DFT results

Formula, System, Functional, Remark, Result
wurtzite-type ZnO with manganese substituted on 16.7% of the cation sites, "stress-free, one quasi-random Zn40Mn8O48 cell, single domain", HSE06, not checked against measurements, "piezoelectric stress constant e33 1.17 C/m²; piezoelectric stress constant e31 -0.57 C/m²; piezoelectric stress constant e15 -0.43 C/m²; thin-film piezoelectric stress constant e31,f (clamped) -1.17 C/m²"
polar Pca2₁ phase of Hf0.5Zr0.5O2 with 12.5 cat.% Y and 6.25 cat.% Mo, "stress-free, one quasi-random Hf13Zr13Y4Mo2O64 cell, single domain, axis 1 the long one and 3 along the polarization as counted from fluorite", LDA, not checked against measurements, piezoelectric stress constant e33 -1.87 C/m²; piezoelectric stress constant e31 -1.61 C/m²; piezoelectric stress constant e32 -1.67 C/m²; piezoelectric stress constant e15 -0.21 C/m²; piezoelectric stress constant e24 0.78 C/m²
wurtzite Al0.67Sc0.33N with 8.33% of the anions replaced by As, "stress-free, one quasi-random Al32Sc16N44As4 cell, single domain", r2SCAN+rVV10, not checked against measurements, "piezoelectric stress constant e33 1.70 C/m²; piezoelectric stress constant e31 -0.55 C/m²; piezoelectric stress constant e15 -0.24 C/m²; thin-film piezoelectric stress constant e31,f (clamped) -1.30 C/m²"
polar Pca2₁ phase of HfO2 with 12.5 cat.% Al and 6.25 cat.% Mo, "stress-free, one quasi-random Hf26Al4Mo2O64 cell, single domain, axis 1 the long one and 3 along the polarization as counted from fluorite", PBEsol, not checked against measurements, piezoelectric stress constant e33 -1.87 C/m²; piezoelectric stress constant e31 -2.91 C/m²; piezoelectric stress constant e32 -1.95 C/m²; piezoelectric stress constant e15 -0.62 C/m²; piezoelectric stress constant e24 0.58 C/m²
"titanium-doped Hf0.5Zr0.5O2 in the polar Pca2_1 phase, Ti on 12.5% of cation sites", "(111) film at +2% biaxial strain, one quasi-random Hf14Zr14Ti4O64 cell, single domain, axis 1 the long one and 3 along the polarization as counted from fluorite", PBEsol, not checked against measurements, piezoelectric stress constant e33 -3.70 C/m²; piezoelectric stress constant e31 -6.80 C/m²; piezoelectric stress constant e32 -4.54 C/m²; piezoelectric stress constant e15 -1.22 C/m²; piezoelectric stress constant e24 0.62 C/m²
polar Pca2₁ phase of Hf0.25Zr0.75O2 with 12.5 cat.% Sc and compensating vacancies on 3.12% of O sites, "stress-free, one quasi-random Zr21Hf7Sc4O62 cell, single domain, axis 1 the long one and 3 along the polarization as counted from fluorite", LDA, not checked against measurements; the polar phase is strongly distorted; functionals disagree widely, piezoelectric stress constant e33 0.01 C/m²
polar orthorhombic (Pca21) HfO2 with Ca on 3.12% of the cation sites and Ta on 6.25% of the cation sites, "stress-free, one quasi-random Hf29Ta2CaO64 cell, single domain, axis 1 the long one and 3 along the polarization as counted from fluorite", r2SCAN+rVV10, not checked against measurements, piezoelectric stress constant e33 -1.37 C/m²; piezoelectric stress constant e31 -1.64 C/m²; piezoelectric stress constant e32 -1.44 C/m²; piezoelectric stress constant e15 -0.22 C/m²; piezoelectric stress constant e24 0.67 C/m²
wurtzite-type AlN with iron substituted on 8.33% of the cation sites, "stress-free, one quasi-random Al44Fe4N48 cell, single domain", HSE06, not checked against measurements, "piezoelectric stress constant e33 1.47 C/m²; piezoelectric stress constant e31 -0.58 C/m²; piezoelectric stress constant e15 -0.29 C/m²; thin-film piezoelectric stress constant e31,f (clamped) -1.03 C/m²"
polar Pca2₁ phase of ZrO2 with 6.25 cat.% Ca and compensating vacancies on 3.12% of O sites, "(001) film at +2% biaxial strain, one quasi-random Zr30Ca2O62 cell, single domain, axis 1 the long one and 3 along the polarization as counted from fluorite", r2SCAN, not checked against measurements; the polar phase is strongly distorted; functionals disagree widely, piezoelectric stress constant e33 -2.50 C/m²
polar Pca2₁ phase of Hf0.25Zr0.75O2 with 6.25 cat.% Gd and compensating vacancies on 1.56% of O sites, "stress-free, one quasi-random Zr23Hf7Gd2O63 cell, single domain, axis 1 the long one and 3 along the polarization as counted from fluorite", PBEsol, not checked against measurements, piezoelectric stress constant e33 -1.45 C/m²; piezoelectric stress constant e31 -1.27 C/m²; piezoelectric stress constant e32 -1.64 C/m²; piezoelectric stress constant e15 -0.19 C/m²; piezoelectric stress constant e24 0.71 C/m²
polar orthorhombic (Pca21) ZrO2 with Sc on 12.5% of the cation sites and compensating vacancies on 3.12% of the O sites, "(001) film at 0% biaxial strain, one quasi-random Zr28Sc4O62 cell, single domain, axis 1 the long one and 3 along the polarization as counted from fluorite", LDA, not checked against measurements; the polar phase is strongly distorted; functionals disagree widely, piezoelectric stress constant e33 0.59 C/m²
"wurtzite ZnO alloyed with Na and Y at 16.7% and 16.7% of the cation sites, respectively", "stress-free, one quasi-random Zn32Na8Y8O48 cell, single domain", r2SCAN+rVV10, not checked against measurements; functionals disagree widely, piezoelectric stress constant e33 1.58 C/m²